Computed values

Calculations on a top Zr atom (originally bonded to 6 O) carrying 3 SCH3 (the surface has 3 H on its O atoms) on bare monoclinic ZrO2(-111) (1.33 nm² cell) with r²SCAN+rVV10 (remark: a state may be metastable) yield a Bader charge of the Zr atom of 2.51 e, a sum of the Bader charges of the ligands of -1.74 e, an outward displacement of the Zr atom of 0.14 Å, a shortest bond length between the Zr atom and the surface of 2.04 Å and a number of bonds still linking the Zr atom to the surface of 4.